DFT results

With one-shot HSE06 on r2SCAN+rVV10 orbitals and geometries, we obtain for a free-standing (110) slab of polar orthorhombic (Pca21) HfO2 with 8 cation layers (polar c axis, 3 NH substituting for O per face in a 36 Å² surface cell) (remark: not checked against measurements; sensitive to the arrangement of H; the k-mesh can miss a band edge) an E_vac − E_VBM averaged over both surfaces of 5.94 eV, an electron affinity E_vac − EC (avg. of both sides) of 1.32 eV and a computed band gap Eg (counting any surface states) of 4.62 eV.
With LAK on r2SCAN geometries, we obtain for an O atom (bonded to 1 In, 2 Ga and 1 Zn; 3.57 Å from the defect) at interstitial H (charge -1; as H on metal; nearest metals Zn at 1.6 Å, Ga at 2.2 Å, Zn at 2.7 Å, Ga at 2.9 Å and In at 3.0 Å) in amorphous In-Ga-Zn-O (In:Ga:Zn = 1:3:2) (remark: such values missed their lab check; a learned potential made the glass; usually not the lowest form at this charge) a NQCC C_Q for ¹⁷O of -1.67 MHz.
Calculations on a Zn atom (bonded to 4 O and 1 H; to 4 O without the defect; 1.90 Å from the defect) at an O vacancy holding one H (charge +1; as H on metal; the missing O was bonded to 2 In, 1 Ga and 1 Zn; nearest metals Ga at 1.8 Å, Zn at 2.0 Å, In at 2.5 Å, In at 3.1 Å and In at 3.7 Å) in reduced-density amorphous InGaZnO4 (ρ = 5.24 g cm⁻³) with r2SCAN (remark: such values missed their lab check; a learned potential made the glass) yield a ⁶⁷Zn quadrupolar coupling constant C_Q of 34.1 MHz and a quadrupolar asymmetry parameter ηQ of 0.17.
With rev-vdW-DF2, we obtain for BCl* dissociation to B* and Cl* on the W(110) surface (remark: not checked against measurements) a ΔrE for separately adsorbed species of -0.56 eV.
With PBE0-D3(BJ), we obtain for the gas-phase reaction MgCp(SMe) → MgCp + SMe an initial-state Mg-S bond length for the ligand that is lost of 2.292 angstrom, a total Wiberg-Mayer bond order to the dissociating ligand of 0.54, a relaxed stretching force constant of the bond being broken of 159 N/m, a Bader charge of the leaving ligand in the reactant of -0.81 e and an electronic dissociation energy to unrelaxed fragments of 319 kJ mol⁻¹.
With CCSD(T)//ωB97X-D3(BJ), we obtain for the gas-phase reaction e + GaCl(NH2)2 → Ga(NH2)2 + Cl⁺ + 2e (remark: not checked against measurements) a 0 K thermochemical threshold energy of 17.49 eV.
With CCSD(T)//ωB97X-D3(BJ), we obtain for the dipolar dissociation (DD) channel e⁻ + GaF(NH2) → [NH2]⁻ + [GaF]⁺ + e⁻ (gas phase) (remark: not checked against measurements) a 0 K thermochemical threshold energy of 11.09 eV.
With r2SCAN, we obtain for the C interstitial in zincblende Si0.5Ge0.5 (an ordered alloy, charge +1, C2v symmetry, local vibrational mode: the 4th highest of 4, in a phonon gap) (remark: its lab check passed, but had no case like this) an ω_harm of 278 cm⁻¹ and a harmonic frequency with ¹³C substituted for ¹²C at the defect C atom of 269 cm⁻¹.